Crystal; Space group; Theory; Log moment slope with log volume; Hydrostatic bulk modulus [GPa]; observed
CeAu₂Al₂; P4/nmm; r²SCAN; 0.55; 101; -
MnIr₃; Pmmn; r²SCAN; 1.22; 278; -
EuTl₃; Pm-3m; r²SCAN; 0.06; 37.6; -
V₂Al₅; P4/mbm; r²SCAN; 1.67; 103; -
barium cuprate (BaCuO₂); P3₁21; r²SCAN; 0.12; 87.9; BaCuO2 (Im-3m): bulk modulus 114 GPa
Hf₃Fe₈Zn; R3m; r²SCAN; 1.14; 142; -
Mn₃Fe; I4/mmm; r²SCAN; 0.69; 101; -
CePtGa₃; I4mm; r²SCAN; 1.03; 93.8; -
FeAl2F9; P-3m1; r2SCAN+U; 0.01; 128; -
TiPdIn; Cmcm; r²SCAN; 2.39; 123; -
Ti2TaPt; Ama2; r²SCAN; 5.90; 193; -
Fe₃AuN; Pm-3m; r²SCAN; 0.55; 196; -
RhPt₁₂In₃; P4/mmm; r²SCAN; 2.33; 228; -
CaAlTeO6; P-31c; r²SCAN; 0.08; 101; -
Ta2CrCo3; R-3m; r²SCAN; 1.85; 219; -
Ba₃Cu₂O₆; I4/mmm; r²SCAN; 0.56; 99.6; -
TaVGa; Imma; r²SCAN; 8.52; 177; -
Fe₃CoB₄; Pm; r²SCAN; 2.15; 235; -
FeRhPt; Cmcm; r²SCAN; 0.73; 224; -
La₁₂ScSn₃; P4/mmm; r²SCAN; 5.91; 38.0; -
Fe₂Pt₅; C2/c; r²SCAN; 0.21; 230; -
LaNiB₃O₇; Cmme; r2SCAN+U; 0.00; 206; -
BaLaMg2; P4/mmm; r²SCAN; 0.60; 23.4; -
ScNbSi; I4/mmm; r²SCAN; 0.16; 120; -